Calculated properties

When SiGeO4 (space group Cmmm) is calculated with DFT-LDA, the theoretical minimum direct band gap is 3.045 eV.

When LuAl3O6 (space group R3, no. 146) is calculated with AM05, the theoretical minimum direct band gap is 4.892 eV.